Computed values

Formula & Symmetry & System & Functional & Result \\
\hline
rhombohedral ordered Zr$_{0.4}$Ti$_{0.6}$N & R$\bar{3}$m, No. 166 & +0.5% biaxial strain in the (0001) plane & PBE & DOS within ~0.2 eV of E$_{F}$ 0.410 states/eV per atom; strain energy per atom 0.673 meV/atom; half-trace of the in-plane stress tensor (compression negative) 2.213 GPa \\
monoclinic WMoN$_{3}$F$_{3}$ & Cm, No. 8 & - & PBE & DOS within ~0.2 eV of E$_{F}$ 0.395 states/eV per atom \\